amorphous In₂O₃, O atom (neighbours In at 2.01 Å (which has 6 O), In at 2.05 Å (6 O), In at 2.11 Å (6 O)), defect-free quenched configuration #7, spectral broadening 1 eV, measured ZnO peak used as the energy calibration standard | LAK with a full core hole on r²SCAN geometries (remark: not checked against measurements; a learned potential made the glass) | maximum cross-section σ_max of the 1st of 2 O K-edge absorption peaks 0.88 Mb | O K-edge XAS peak cross-section (peak 2 of 2) 0.81 Mb
MgO (magnesium oxide) in Fm3̄m, Cu in an interstitial position, q = +2, S = 1/2, n_def = 1 × 10²⁰ cm⁻³, no scattering by free electrons or holes | r²SCAN + T-matrix and Boltzmann transport (remark: this method missed its lab check on dopants that give free carriers; the defect's scattering is probably a little low; leaves out scattering by the defect's spin or reorientation) | average phonon-defect scattering rate at 2 THz due to force-constant changes only 200 ns⁻¹ | average phonon-defect scattering rate at 3 THz due to force-constant changes only 620 ns⁻¹ | average phonon-defect scattering rate at 4 THz due to force-constant changes only 310 ns⁻¹ | average phonon-defect scattering rate at 6 THz due to force-constant changes only 260 ns⁻¹ | average phonon-defect scattering rate at 8 THz due to force-constant changes only 220 ns⁻¹ | average phonon-defect scattering rate at 12 THz due to force-constant changes only 290 ns⁻¹